[HSE06] V2InLuO8 (I-4) (remark: doubtful: it includes the strain energy of another functional's geometry): formation energy referenced to the I41/a phases of LuVO4 and InVO4 = 3.627 meV atom⁻¹